Computed values

Compound, Space group, Theory, Remark, Heat of formation [eV/atom]
V5MoFe2, I4/mmm, MACE-MPA-0 (machine-learned potential), -, -0.1
Ga2AuAg3Ti2, No. 99, MACE-MPA-0 (machine-learned potential), -, -0.1
ZnCu6Ni, No. 123, hybrid DFT (HSE06), doubtful: it includes the strain energy of another functional's geometry, 0.0
Zr6C3N, No. 5, hybrid DFT (HSE06), -, -1.1
Pt4Rh5, No. 139, PET-OMat-S (machine-learned potential), -, 0.0
Y2Au2Zn2Hg, C2/m, DFT (r2SCAN), -, -0.6
AgCd2AlS4, I-42m, hybrid DFT (HSE06), -, -0.8
V3Nb3C4, No. 38, DFT (LDA), -, -0.2
RhRb3H6, No. 225, r2SCAN+rVV10, doubtful: it includes the strain energy of another functional's geometry, -0.4
In2Mg4AsPN8, No. 6, PET-OMat-S (machine-learned potential), -, -0.6
La2GaAl2Ge, P-6m2, DFT-PBEsol, -, -0.7
ordered Cs0.75Rb0.25ScS2, No. 160, SG4, doubtful: it includes the strain energy of another functional's geometry, -1.7
Au2Pd5V, No. 139, PET-OMat-S (machine-learned potential), -, -0.2
Ga2In2Mg7, No. 12, rMS-RPBEl, doubtful: it includes the strain energy of another functional's geometry, -0.1
PtSr3, No. 182, DFT-PBEsol, -, -0.5
Al4RhCoIr, No. 38, DFT (r2SCAN), -, -0.8